{"formula": "KMnO2", "sg": "Pmmn", "xc": "r2SCAN+rVV10", "volume [Å³/atom]": 12.9}
{"formula": "BaLaCuSe3", "sg": "Cmcm", "xc": "r2SCAN", "volume [Å³/atom]": 28.1}
{"formula": "LiSrBr3", "sg": "Pnma", "xc": "r2SCAN+rVV10", "volume [Å³/atom]": 26.6}
{"formula": "Cs2NaP7", "sg": "P1", "xc": "HSEsol", "volume [Å³/atom]": 29.0}